Simulation summary

We ran EV93 on ZnGeP2 (Aem2) and found that its median of the optical transition energies is 4.191 eV.

When UCo2Si2 (Fmmm) (+2% biaxial strain in the (001) plane) is calculated with MACE-MPA-0 (machine-learned potential), the V/N is 14.9 Å^3/atom.

We ran PBEsol on MnCo2Al3 (I4/mmm) and found that its minimum optical phonon frequency ω_min at the Γ point (imaginary modes negative) is 164.5 cm-1.

When Ga2Zn2O5 (P-3m1) is calculated with rev-vdW-DF2, the minimum optical phonon frequency ω_min at the Γ point (imaginary modes negative) is 45.71 cm-1.

We ran r²SCAN on Cs2LiVI6 (P-3m1) (+1% uniaxial strain along [0001]) and found that its net magnetization is 0.20 μ_B/atom.

We ran HSE06 on CaC4O4 (I41/amd) (+1.6% uniaxial strain along [100], other dimensions held) and found that its computed bandgap is 5.53 eV.

When Hf2Zr2RuRh3 (P1) is calculated with MACE-MPA-0 (machine-learned potential), the transverse acoustic velocity vT in polycrystalline form is 1.717 km s⁻¹ and the elastic Debye temperature θD is 221.0 K.

We ran r²SCAN+D3(BJ)-ATM on Na3VTe4 (I-43m) and found that its harmonic mean of the directional hole effective masses is 0.323 mₑ.